DFT results

Calculations on AlGa4As5 (I-4) with GGA-PBEsol yield a longitudinal speed of sound in a polycrystal of 5.045 km/s, a transverse speed of sound in a polycrystal of 2.919 km/s and an elastic Debye temperature of 340.5 K.

With GFN1-xTB (tight binding), we obtain for SiGe (P3m1) (-1% uniaxial strain along [1-100]) a volume of 23 Å³/atom.

Calculations on SrPbP (P-6m2) (under an applied pressure of 4 GPa) with GGA-PBE yield a change in volume of -9.057 %.

With WC, we obtain for HfZrN2 (P-6m2) a density of states within about 0.2 eV of the Fermi level of 0.284 states/eV per atom and a mean Fermi velocity of 5.690 10⁵ m/s.